DFT results

mTASK run on InYSe3 [P3m1, #156], sheet, 2 layers (remark: doubtful) finished: vacuum work function = 7.38 eV
MACE-MPA-0 (machine-learned potential) run on NbBi2NaO6 [P2_1/c, #14] finished: incompressibility = 70 GPa
LDA run on blue gold (In2Au), Cr substituting for Au, 1 in 8 finished: D(E) averaged from about 0.4 eV below to about 0.4 eV above EF = 0.390 states/eV per atom, DOS spin polarization near EF = -5.68 %, total magnetization of the cell = 3.736 Bohr magnetons, maximum atom-resolved spin moment = 3.014 Bohr magnetons
PET-OMat-S (machine-learned potential) run on HgMnK2Cl6 [P-1, #2] (remark: not the ground state) finished: E_f = -1.46 eV atom⁻¹
r2SCAN run on Ni12Co3Fe [Amm2, #38] finished: volume = 10.7 Å³/atom
r2SCAN+SOC run on NbW3Mo2 [Imma], (010) surface, 9.5 Å film (remark: doubtful: it includes the strain energy of another functional's geometry) finished: surface energy σ = 3.92 J/m2
HSE06 run on AlTi3O (110) [Cmcm, #63], 8.7 Å film finished: vacuum work function = 3.46 eV
r2SCAN0 run on AlGa7Se5S3 [P3m1, #156], Ge substituting for Ga (site 4 of 7), 1 in 21 (remark: doubtful) finished: calculated maximum bandgap in the neighbourhood of the Fermi energy = 0.999 eV, total magnetization of the cell = 1 Bohr magnetons
r2SCAN+D3(BJ) run on NiIrSe4 [C2/m, #12], Cl substituting for Se (next to 2 Ir and 1 Ni), 1 in 24 finished: a-axis length = 11.82 Å, b-axis lattice constant = 3.628 Å, unit-cell parameter c = 6.245 Å, mean distance between the dopant and its 3 nearest neighbours = 2.482 Å, relative change in mean atomic volume = 0.445 %
r2SCAN+D3(BJ)-ATM run on AlGaPd (100) [I4mm, #107], 10.0 Å film finished: calculated VBM–CBM gap = 0.00 eV
HSE06 run on SnZn2Mg3 (110) [P4/mmm, #123], 7.0 Å film finished: calculated VBM–CBM gap = 0.00 eV
PBEsol run on Zn7S5Te2 [P1], As substituting for S (site 3 of 5), 1 in 10 (remark: doubtful) finished: substitution energy E_sub = 2.03 eV